First-principles data

Q: What does rVV10 give for C2N2O (Pbca)?
A: The electron band mass is 0.85 m_e.

Q: What does SG4 give for magnesium sulphide (MgS) (P3m1)?
A: The electron band mass is 0.25 m_e.